crystal; space group; system; theory; remark; base-10 logarithm of the permeability in atoms per meter per second at 100 °C; base-10 logarithm of the permeability in atoms per meter per second at 400 °C; base-10 logarithm of the permeability in atoms per meter per second at 800 °C
NiSi; Pnma; P migration by the interstitial mechanism, at rest P takes a site of Ni and pushes that atom out, in the fastest direction, along [010], under 1 bar each of PH3 and H2, as if the solution stayed dilute and no compound formed; r2SCAN+rVV10 + harmonic transition-state theory on rescaled r2SCAN geometries and vibrations; "not checked against measurements; one saddle of the network is mostly a move of host atoms, with an assumed prefactor; reaching this path from the most stable site may cost more"; -33.9; -8.8; 3.1
hexagonal NbN; P-6m2, no. 187; H interstitial migration, direction of maximum diffusivity [001], in H2 at 1 bar, extrapolated from infinite dilution, quantum tunneling and compound phases not considered; RPBE + harmonic transition-state theory on rescaled r2SCAN geometries and vibrations; not checked against measurements; -9.9; 3.3; 9.5
cubic ScAl; Pm-3m, no. 221; Cl interstitial migration, exposed to Cl2 at 1 bar, extrapolated from infinite dilution, ignoring compound formation; PBEsol + harmonic transition-state theory on rescaled r2SCAN geometries and vibrations; not checked against measurements; -10.3; 2.3; 8.2
orthorhombic TiSi2; Fddd, no. 70; C interstitial migration, a < b < c, along the fastest direction [100], p(CH4) = p(H2) = 1 bar, assuming a dilute solution and no compound formation; PBEsol + harmonic transition-state theory on rescaled r2SCAN geometries and vibrations; not checked against measurements; -24.5; -1.4; 9.7
hexagonal TiB2; P6/mmm, no. 191; O interstitial migration, fastest direction, in the (001) plane, at 1 bar O2, assuming a dilute solution and no compound formation; RPBE + harmonic transition-state theory on rescaled r2SCAN geometries and vibrations; not checked against measurements; -30.8; -9.4; 0.6
tetragonal CuAl2; I4/mcm, no. 140; I interstitial migration, iodine substitutes for and ejects a lattice aluminum atom during migration, along [001], where diffusion is fastest, exposed to HI and H2 at 1 bar each, hypothetical dilute solid solution with no compound formed; r2SCAN+rVV10 + harmonic transition-state theory on rescaled r2SCAN geometries and vibrations; "not checked against measurements; the small cell strains the interstitial, raising its energy; the small cell strains the saddle, raising its energy; the whole cell distorts at a saddle, so it may depend much on the cell's size; one saddle of the network is mostly a move of host atoms, with an assumed prefactor"; -53.6; -22.3; -7.6
hexagonal Ti; P63/mmc, no. 194; H interstitial migration, over-barrier hopping only, fastest axis, only slightly anisotropic, in H2 at 1 bar, treated as a dilute solid solution with no compound precipitating; RPBE + harmonic transition-state theory on rescaled r2SCAN geometries and vibrations; "the same calculation in r2SCAN missed its lab check on activation energies; beyond the dilute limit, so only a formal value"; 16.5; 17.8; 18.4
cubic TiN; Fm-3m, no. 225; I interstitial migration, at rest I takes a site of N and pushes that atom out, under 1 bar each of HI and H2, as if the solution stayed dilute and no compound formed; r2SCAN+rVV10 + harmonic transition-state theory on rescaled r2SCAN geometries and vibrations; "not checked against measurements; the small cell strains the interstitial, raising its energy; the small cell strains the saddle, raising its energy; a lower path may have been missed"; -238.6; -124.7; -71.8
cubic RuAl; Pm-3m, no. 221; Cl interstitial migration, p(HCl) = p(H2) = 1 bar, assuming a dilute solution and no compound formation; PBEsol + harmonic transition-state theory on rescaled r2SCAN geometries and vibrations; "not checked against measurements; the small cell strains the saddle, raising its energy"; -74.3; -33.5; -14.5
orthorhombic Ni2Si; Pnma, no. 62; F interstitial migration, along [010], where transport is fastest, 1 bar F2 atmosphere, treated as an ideal dilute solution without compound formation; r2SCAN + harmonic transition-state theory; not checked against measurements; -1.8; 6.8; 10.9
hexagonal Pd2Si; P-62m, no. 189; O interstitial migration, along [001], the fastest diffusion direction, p(H2O) = p(H2) = 1 bar, assuming a dilute solution and no compound formation; RPBE + harmonic transition-state theory on rescaled r2SCAN geometries and vibrations; "not checked against measurements; one saddle of the network is mostly a move of host atoms, with an assumed prefactor; reaching this path from the most stable site may cost more"; -20.0; -1.9; 6.7
AuAl2; Fm-3m; Cl migration by the interstitial mechanism, under 1 bar of Cl2, as if the solution stayed dilute and no compound formed; RPBE + harmonic transition-state theory on rescaled r2SCAN geometries and vibrations; "not checked against measurements; the barrier differs much at the rougher settings that chose the path; reaching this path from the most stable site may cost more"; -18.4; -2.2; 5.3